DFT results

Q: What does r2SCAN give for Y2ZrN3 (space group I4/mmm)?
A: The absorption of a small sphere in water (400 to 700 nm) is 8.3 μm²/μm³ and the absorption of a small sphere in water (700 to 1350 nm) is 35 μm²/μm³.